First-principles data

Task: estimate the PBEsol ΔSCF on r2SCAN+rVV10 geometries result for a surface Al atom (bonded to 6 Ru and 2 Al, and to F of the adsorbate; 0.2 Å above the adsorbate-free surface's top heavy atom; one of 2 alike) beside intact adsorbed TiF4 on bare RuAl(110) surface (at a coverage of 1.00/nm²) (remark: its lab check passed, but had no case like this).
Answer: ΔEB(Al 2p3/2) relative to the substrate line 0.71 eV

Q: What does DFT-r2SCAN give for P trapped at a vacancy of Al in NiAl (nickel monoaluminide) (Pm-3m) (P with 8 Ni and 6 Al neighbors)?
A: The P vibrational energy ħω (lowest of three modes, frozen host lattice) is 30 meV, the energy quantum of the second-highest of the three localised phosphorus vibrations with the host held fixed is 30 meV and the highest of the three localised-mode energies of phosphorus (frozen host) is 30 meV.

Q: What does harmonic transition-state theory on optB88-vdW//rev-vdW-DF2 give for the *Ta(NH2)Br + *H → *Ta(NH2) + *HBr step over N-terminated ε-phase TaN(10-11) (remark: the same calculation in rev-vdW-DF2 missed its lab check on barriers; probably too high; no saddle, and the path may rise further)?
A: The base-10 logarithm of the per-site forward rate constant in s⁻¹ at 200 °C and unit coverages is -21.1, the base-10 logarithm of the per-site forward rate constant in s⁻¹ at 300 °C and unit coverages is -14.8, the base-10 logarithm of the per-site forward rate constant in s⁻¹ at 400 °C and unit coverages is -10.4 and the lg(k_rev/s⁻¹) at 300 °C, site-normalised, unit coverages is 9.9.

Q: What does a mean-field microkinetic model on rev-vdW-DF2 (worse than guessing on published processes) give for Ru growth on Ru(10-15) by thermal ALD with EBBDRu followed by H2 (doses: 10 Pa for 2 s then 100 Pa for 10 s, with 5 s purges, PhEt: ethylbenzene) (remark: this model missed its lab check; every site acts as a step edge in the model; the precursor already loosens a ligand as it lands; the model has no sink for the precursor's carbon, so any that stays limits growth; self-limited growth, with solid C favoured; not yet steady)?
A: The net GPC (Ru, 200 °C) is 0.23 atoms/nm².